Simulation summary

compound, space group, system, method, remark, highest zone-center phonon [cm-1]
AlB2-type YB2, #191, -, DFT-PBEsol, without LO-TO splitting, 625
trigonal ZrW3Al2C2, #156, -, DFT-PBEsol, without LO-TO splitting, 679
hcp Ag, P63/mmc, +2% uniaxial strain along [1-100], SCC-DFTB (tight binding), without LO-TO splitting, 105
L21 ZrCu2Al, -, -, DFT-PBEsol, without LO-TO splitting, 264
hexagonal ordered Mg0.5Zn0.5O, #187, biaxially strained by +2% in the (0001) plane, DFT-PBEsol, without LO-TO splitting, 509
cubic TaC, -, biaxially strained by +0.5% in the (001) plane, DFT-r2SCAN, without LO-TO splitting, 546
tetragonal Zn2HgSSe2, #119, -, PET-OMat-S (machine-learned potential), without LO-TO splitting, 264
InGaO3 II, -, -, PBE+D3(BJ), without LO-TO splitting, 646